Simulation summary

crystal  case  functional  remark  electrostatic potential discontinuity Δφ(s = 0.3 Å), upper vacuum minus lower [V]  electrostatic potential discontinuity Δφ(s = 0.69 Å), upper vacuum minus lower [V]  electrostatic potential discontinuity Δφ(s = 0.99 Å), upper vacuum minus lower [V]  electrostatic potential discontinuity Δφ(s = 1.39 Å), upper vacuum minus lower [V]  electrostatic potential discontinuity Δφ(s = 1.73 Å), upper vacuum minus lower [V]  electrostatic potential discontinuity Δφ(s = 2.01 Å), upper vacuum minus lower [V]
CuBiP$_2$S$_6$ monolayer, CuInP$_2$S$_6$ structure type  uniform polarization reversal at fixed lattice, starting with the dipole pointing up, s is the path length over all atoms  r²SCAN+rVV10  not checked against measurements  0.27  0.21  0.14  0.08  0.04  0.00